r2SCAN predicts that Zn4CdTe5 (P3m1, #156) has a hole conductivity effective mass (directional harmonic mean) of 0.371 m0. PBEsol gives Au2ScMg (Fm-3m, #225) a ΔHf of -0.76 eV per atom. HISS predicts that CuAgAsO4 (I-4, #82) (remark: doubtful: it relaxed to a cell whose proportions differ from the given one's by over 8%) has a frequency of the lowest Γ-point optical mode (negative values denote imaginary frequencies) of 73.01 cm⁻¹. HSE06 gives IrRu5CrTi (Amm2, #38) (P = 16 GPa) (remark: without LO-TO splitting) a highest optical phonon frequency at Γ of 269 cm⁻¹. BEEF-vdW predicts that CaSrCs2I6 (Fm-3m, #225) has a calculated smallest direct gap of 3.738 eV. r2SCAN gives MgPbC2O6 (R-3, #148) a ΔHf of -1.88 eV per atom. PBEsol predicts that Y3O (P6322, #182) (lattice parameters set to Sc3O values) has an ab-plane electron-phonon resistivity at 300 K of 104.2 μΩ-cm, a phonon contribution to the c-axis resistivity at 300 K of 44.41 μΩ-cm, a λep of 0.876 and an electron mean free path at 300 K of 1.668 nm. MACE-MPA-0 (machine-learned potential) predicts that Ga2MnBaGe (P4/mmm, #123) ((100) biaxial strain, ε = +2.4%) has an atomic volume of 23.4 Å3/atom. r2SCAN+rVV10 gives LuY2F3Br6 (C2/m, #12) a calculated electronic band gap of 4.02 eV. r2SCAN gives SrBaTe2 (R3m, #160) a hole conductivity effective mass (directional harmonic mean) of 0.412 m0. HSE06 predicts that InGe2Te3 (P-3m1) has a D(E) averaged from about 0.2 eV below to about 0.2 eV above EF of 0.267 states/eV per atom. PBEsol+DMFT predicts that CoGeSi (P21/m, #11) has a highest long-lived on-site d-electron moment in the paramagnetic (PM) phase of 0.041 μB, a maximum instantaneous local moment of a d shell of 1.307 μB and a quasiparticle mass enhancement 1/Z of 1.165. PBEsol predicts that RuPdNi2 (P4/mmm) (remark: without LO-TO splitting) has a highest optical phonon frequency at Γ of 253 cm⁻¹. DD-RSH-CAM predicts that VY2AsO8 (I-4m2, #119) has a calculated electronic band gap of 6.74 eV. HSEsol predicts that GaSc2N3 (P2/m, #10) has a calculated electronic band gap of 1.61 eV. r2SCAN predicts that Cs3TaSe2Po2 (Fmm2) (remark: without LO-TO splitting) has a highest optical phonon frequency at Γ of 283 cm⁻¹.